First-principles data

Crystal	Space group	Case	expt.	Method	Remark	Result
Cs4KCuO2Se	P4/mmm	-	-	DFT-HSE06	-	mean atomic volume 34.9 Å3/atom
hexagonal Co$_2$In	P6$_3$/mmc	-	-	DFT-r2SCAN	-	net magnetic moment μ 1.10 μB/atom
rhombohedral In$_6$AlSb$_7$	R3	-	-	HISS	-	electron effective mass m* 0.05 m_e
Ga3InN2As2	Pm	-	-	r2SCAN-L	-	calculated VBM–CBM gap 0.00 eV
alpha-B	R-3m	-1.6% uniaxial strain along [11-20]	unstrained B (β-rhombohedral, R-3m): hole mass 1.8 m_e	DFT-PBEsol	-	hole effective mass (harmonic mean over directions) 0.272 m_e; E$_{strained}$ − E$_{unstrained}$ 3.113 meV atom⁻¹; uniaxial stress σ (positive in tension) -7.757 GPa
rhombohedral Ga$_4$SbBi$_3$	R3m	-	-	DFT-PBEsol	-	formation energy 0.02 eV per atom
monoclinic Ag$_3$Rh$_3$Cu$_6$Al$_4$	Cm	-	-	vdW-DF2	-	average DOS within approximately ±0.4 eV of the Fermi level 0.296 states/eV per atom
rhombohedral NiAl	R$\bar{3}$m	-	-	DFT (LDA)	doubtful: it includes the strain energy of another functional's geometry	energy per atom referenced to the CsCl-type structure 268.7 meV atom⁻¹
tetragonal Fe$_4$TiSi$_3$	P4/mmm	ε$_{biax}$ = -2% in the (001) plane	-	DFT-r2SCAN	doubtful: the gap is so narrow that the bands may be crossed or inverted	calculated VBM–CBM gap 0.02 eV
monoclinic La$_4$SbP$_2$Se	P2/m	-	-	MS0	-	mean atomic volume 29.5 Å3/atom
cubic MnSi$_2$	Fm$\bar{3}$m	-	MnSi2 (phase not stated): density 5.24 g/cm³ (286 K)	DFT-r2SCAN	-	mass density 4.373 g/cm³; mean nearest-neighbour distance 2.393 angstrom; length of lattice vector a 5.526 angstrom; average distance from the Mn site to its 8 nearest neighbors 2.393 angstrom
CSe2	Cmce	at 2 GPa	-	DFT-PBEsol	doubtful: it includes the strain energy of another functional's geometry	enthalpy difference with respect to the P42/mnm structure -33.74 meV atom⁻¹
orthorhombic HfO$_2$	Pca2$_1$	-0.75% [001] uniaxial strain	unstrained HfO2 (phase not stated): density 10.108 g/cm³ (X-ray diffraction)	DFT-HSE06	-	length of lattice vector a 5.252 angstrom; b lattice parameter 5.043 angstrom; unit cell dimension c 5.024 angstrom; mass density 10.51 g/cm³; mean nearest-neighbour distance 2.061 angstrom; shortest O–neighbor distance in the first coordination shell 2.034 angstrom
tetragonal Ge$_2$Si	I4/mmm	initial structure: MoSi$_2$ type	-	SCAN	-	average DOS within approximately ±0.2 eV of the Fermi level 0.388 states/eV per atom; avg. Fermi velocity v$_F$ 12.36 10⁵ m/s; energy relative to the I4/mmm phase 57.03 meV atom⁻¹
orthorhombic Zr$_3$AlN	Cmcm	-	-	r2SCAN+D3(BJ)	-	average DOS within approximately ±0.2 eV of the Fermi level 0.530 states/eV per atom
TaNi7	Fm-3m	-3% uniaxial strain along [110]	-	DFT-r2SCAN	doubtful	mean atomic volume 11.2 Å3/atom
tetragonal HfSiO$_4$	P$\bar{4}$m2	-	-	DFT-r2SCAN	-	electron effective mass m* 0.37 m_e
Sr2AuP	R3m	on the lattice of Ba2AuP	-	r2SCAN+D4	doubtful	hole effective mass (harmonic mean over directions) 1.653 m_e
tetragonal Hf$_5$Ru$_3$	P4/mmm	lattice parameters set to Ti$_5$Ru$_3$ values	-	DFT-r2SCAN	-	mean nearest-neighbour distance 2.646 angstrom; average Hf-site bond length (first coordination sphere) 2.860 angstrom
Pd8TeSe	C2	+2% biaxial strain in the (001) plane	-	DFT-HSE06	-	average DOS within approximately ±0.2 eV of the Fermi level 0.456 states/eV per atom
tetragonal LiIn$_3$As$_2$S$_2$	P$\bar{4}$m2	-	-	DFT-PBEsol	-	mass density 4.671 g/cm³; mean nearest-neighbour distance 2.518 angstrom; length of lattice vector a 4.187 angstrom; unit cell dimension c 11.47 angstrom; average distance from the Li site to its 4 nearest neighbors 2.433 angstrom
Zr4Mn2Ir4NiPtAl4	I-42m	-	-	MACE-MPA-0 (machine-learned potential)	-	K$_0$ 169 GPa
trigonal Pt$_2$Cu$_7$	P$\bar{3}$1m	-	-	EAM (force field)	-	K$_0$ 143 GPa
orthorhombic Ba$_2$HfS$_4$	Pbam	-	-	DFT-PBEsol	-	isotropic aggregate V$_S$ 2.279 km s⁻¹; Debye temperature (elastic) 253.5 K
C40 VSi$_2$	-	ε$_{biax}$ = +0.5% in the (11$\bar{2}$0) plane	-	DFT (LDA)	-	average DOS within approximately ±0.2 eV of the Fermi level 0.594 states/eV per atom
TaNbVWTe8	Cm	-	-	rVV10	-	average DOS within approximately ±0.4 eV of the Fermi level 0.554 states/eV per atom; spin polarization P close to the Fermi level -7.73 %; maximum local spin moment 1.219 Bohr magnetons
rhombohedral Fe$_{12}$Si$_5$	R32	-	-	DFT-PBEsol	-	mean atomic volume 11.2 Å3/atom
orthorhombic Ga$_4$Al$_3$N$_3$As$_4$	Imm2	-	-	DFT-PBEsol	-	calculated VBM–CBM gap 0.00 eV
CdB2O4	I4/m	on the lattice of MgB2O4	-	DFT-r2SCAN	-	hole effective mass (harmonic mean over directions) 1.397 m_e
orthorhombic MnCo$_2$Pd$_4$Pt	Fmm2	-	-	DFT-r2SCAN	-	formation energy -0.17 eV per atom
triclinic C$_2$H$_6$N$_{10}$S$_2$	P$\bar{1}$	external pressure of 6 GPa	-	PBEsol+D3(BJ)	-	calculated direct band gap 1.636 eV
Cs2Rb2Au2PAs	Pm	-	-	DFT-r2SCAN	-	calculated direct band gap 1.149 eV